Calculated properties

We ran r²SCAN on Ti4NiC2 (Cmcm) and found that its Ti 3d contribution to N(E_F) in states per eV per Ti atom is 0.60, its Ni 3d contribution to N(E_F) in states per eV per Ni atom is 0.45 and its C 2p contribution to N(E_F) in states per eV per C atom is 0.071.

When Nb14AlSn (P4/mmm) is calculated with r²SCAN, the Nb 4d contribution to N(E_F) in states per eV per Nb atom is 0.94, the Al 3p contribution to N(E_F) in states per eV per Al atom is 0.29, the Sn 5s contribution to N(E_F) in states per eV per Sn atom is 0.061 and the Sn 5p contribution to N(E_F) in states per eV per Sn atom is 0.22.

We ran r²SCAN on Mn6Ni16As7 (Fm-3m) and found that its Mn 3d contribution to N(E_F) in states per eV per Mn atom is 0.29, its Ni 3d contribution to N(E_F) in states per eV per Ni atom is 0.45, its As 4s contribution to N(E_F) in states per eV per As atom is 0.030 and its As 4p contribution to N(E_F) in states per eV per As atom is 0.22.

When Ag2Te3Se4 (C2/c) is calculated with r²SCAN+rVV10, the Ag 4d contribution to N(E_F) in states per eV per Ag atom is 0.10, the Te 5s contribution to N(E_F) in states per eV per Te atom is 0.014, the Te 5p contribution to N(E_F) in states per eV per Te atom is 0.51 and the Se 4p contribution to N(E_F) in states per eV per Se atom is 0.31.

When In2CrF6 (C2/m) is calculated with r²SCAN+U+rVV10, the In 5s contribution to N(E_F) in states per eV per In atom is 0.090, the In 5p contribution to N(E_F) in states per eV per In atom is 0.069, the Cr 3d contribution to N(E_F) in states per eV per Cr atom is 0.015 and the F 2p contribution to N(E_F) in states per eV per F atom is 0.010.

When TaVGeC (P-6m2) is calculated with r²SCAN, the Ta 5d contribution to N(E_F) in states per eV per Ta atom is 0.42, the V 3d contribution to N(E_F) in states per eV per V atom is 0.80, the Ge 4s contribution to N(E_F) in states per eV per Ge atom is 0.031, the Ge 4p contribution to N(E_F) in states per eV per Ge atom is 0.19 and the C 2p contribution to N(E_F) in states per eV per C atom is 0.081.

When KRh2As2 (I4/mmm) is calculated with r²SCAN, the Rh 4d contribution to N(E_F) in states per eV per Rh atom is 0.34, the As 4s contribution to N(E_F) in states per eV per As atom is 0.006 and the As 4p contribution to N(E_F) in states per eV per As atom is 0.32.

We ran r²SCAN on Sr2InGa3Al4 (P-4m2) and found that its Sr 4d contribution to N(E_F) in states per eV per Sr atom is 0.18, its In 5s contribution to N(E_F) in states per eV per In atom is 0.053, its In 5p contribution to N(E_F) in states per eV per In atom is 0.16, its Ga 4s contribution to N(E_F) in states per eV per Ga atom is 0.048, its Ga 4p contribution to N(E_F) in states per eV per Ga atom is 0.20 and its Al 3p contribution to N(E_F) in states per eV per Al atom is 0.16.

When RuRh4 (I4/m) is calculated with r²SCAN, the Ru 4d contribution to N(E_F) in states per eV per Ru atom is 1.26 and the Rh 4d contribution to N(E_F) in states per eV per Rh atom is 1.14.

We ran r²SCAN on NiAgSn2 (P-3m1) and found that its Ni 3d contribution to N(E_F) in states per eV per Ni atom is 0.43, its Ag 4d contribution to N(E_F) in states per eV per Ag atom is 0.071, its Sn 5s contribution to N(E_F) in states per eV per Sn atom is 0.061 and its Sn 5p contribution to N(E_F) in states per eV per Sn atom is 0.40.

When SrPt3Ga4 (P4/mmm) is calculated with r²SCAN, the Sr 4d contribution to N(E_F) in states per eV per Sr atom is 0.45, the Pt 5d contribution to N(E_F) in states per eV per Pt atom is 0.25, the Ga 4s contribution to N(E_F) in states per eV per Ga atom is 0.065 and the Ga 4p contribution to N(E_F) in states per eV per Ga atom is 0.36.

When LiAg2Cl6 (P21/c) is calculated with r²SCAN+rVV10, the Ag 4d contribution to N(E_F) in states per eV per Ag atom is 0.61 and the Cl 3p contribution to N(E_F) in states per eV per Cl atom is 0.51.

We ran r²SCAN on NbVS2 (Pnma) and found that its Nb 4d contribution to N(E_F) in states per eV per Nb atom is 0.40, its V 3d contribution to N(E_F) in states per eV per V atom is 0.35 and its S 3p contribution to N(E_F) in states per eV per S atom is 0.024.

When Sr4Pd5As5 (Cmcm) is calculated with r²SCAN, the Sr 4d contribution to N(E_F) in states per eV per Sr atom is 0.23, the Pd 4d contribution to N(E_F) in states per eV per Pd atom is 0.27, the As 4s contribution to N(E_F) in states per eV per As atom is 0.015 and the As 4p contribution to N(E_F) in states per eV per As atom is 0.45.

When Nb2Pd8Pt (C2/m) is calculated with r²SCAN, the Nb 4d contribution to N(E_F) in states per eV per Nb atom is 1.12, the Pd 4d contribution to N(E_F) in states per eV per Pd atom is 0.37 and the Pt 5d contribution to N(E_F) in states per eV per Pt atom is 0.42.

When Ba2Au4Ga3Ge (P-4m2) is calculated with r²SCAN, the Ba 5d contribution to N(E_F) in states per eV per Ba atom is 0.67, the Au 5d contribution to N(E_F) in states per eV per Au atom is 0.12, the Ga 4s contribution to N(E_F) in states per eV per Ga atom is 0.075, the Ga 4p contribution to N(E_F) in states per eV per Ga atom is 0.82, the Ge 4s contribution to N(E_F) in states per eV per Ge atom is 0.045 and the Ge 4p contribution to N(E_F) in states per eV per Ge atom is 0.48.